First-principles data

1. ordered In0.5GaAl0.5O3 in No. 146: DFT-PBEsol lattice constant a 5.078 Å, lattice constant c 13.64 Å, density 6.169 g/cm³, mean distance to the nearest neighbour 1.936 Å, shortest distance from In to its first shell of neighbours 2.085 Å, longest distance from In to its first shell of neighbours 2.263 Å
2. PtNbP2F2 in No. 156, at a pressure of 1.5 GPa: rev-vdW-DF2 lattice constant a 3.261 Å, lattice constant c 10.60 Å, density 6.598 g/cm³, mean distance to the nearest neighbour 2.317 Å, mean distance from the Nb site to its 6 nearest neighbours 2.364 Å
3. NiPt2Fe in No. 65: DFT (LDA) net magnetic moment 0.00 μB/atom
4. Hf2Ti3N5 in C2/m: SCAN density of states within about 0.2 eV of the Fermi level 0.401 states/eV per atom